At the DFT-LDA level, Nb2Ti3N5 in I4/mmm (+2% uniaxial strain along [100]) shows a cell volume per atom of 9.8 Å^3/atom.
According to PBEsol+D3, ordered GaTe₀.₅Se₀.₅ in P3m1 (+1.6% biaxial strain in the (0001) plane) has a cell volume per atom of 27.4 Å^3/atom.
At the EAM (force field) level, NiW in R-3m shows a cell volume per atom of 14.4 Å^3/atom.
According to r2SCAN+D3(BJ), ZnSnSeTe in P-6m2 has a cell volume per atom of 34.4 Å^3/atom.
According to DFT (PBE), MnFe₆Pt in Cmmm (at 4.5 GPa) has a cell volume per atom of 11.9 Å^3/atom.
According to DFT-LDA, ZnInAlS₄ in I-4 has a cell volume per atom of 20.9 Å^3/atom.
At the rVV10 level, SnSi₂O₆ in C2 shows a cell volume per atom of 14.0 Å^3/atom.
At the DFT (PBEsol) level, InBNSb in P3m1 (+1.5% biaxial strain in the (11-20) plane) shows a cell volume per atom of 17.5 Å^3/atom.
According to PBEsol+D3(BJ), ordered CdS₀.₅Se₀.₅ in P-6m2 has a cell volume per atom of 20.8 Å^3/atom.
At the MACE-MPA-0 (machine-learned potential) level, AlTiNbO6 in P42nm shows a cell volume per atom of 10.7 Å^3/atom.
According to DFT (PBE), ordered Nb₀.₂₅Ta₀.₇₅P in Pm has a cell volume per atom of 16.3 Å^3/atom.
At the DFT (PBE) level, PtAuAg₂Zn₄ in Pmmm shows a cell volume per atom of 15.7 Å^3/atom.